First-principles data

r²SCAN+rVV10 run on bismuth zinc titanate (Bi2ZnTiO6) (I4mm) finished: atomic volume = 13.1 A^3/atom
hybrid DFT (HSE06) run on Hf3Zr3N8 (hafnium zirconium nitride) (R3) finished: calculated Eg (direct) = 1.73 eV